DFT results

With r2SCAN+rVV10, we obtain for AcSi4Th (space group P6/mmm) a calculated energy gap of 0.0 eV.